Computed values

We ran DFT-r2SCAN on SiC (P63mc) (4H polytype, in shear on (11-22) along [-1-123], other stresses relaxed) and found that its smallest silicon–carbon separation at maximum stress between atoms that were neighbours at zero strain is 1.81 Å and its longest Si-C distance at maximum stress among pairs that are neighbours in the undeformed lattice is 2.01 Å.